{"formula": "hexagonal Laves phase Be₂Fe(101̄0)", "case": "3.6 Å slab", "xc": "PBEsol", "surface energy [J/m²]": 3.19}